1. C54 TiSi2 (Fddd), Pb substituting for Ti, 1 in 12: r2SCAN substitutional energy 6.07 eV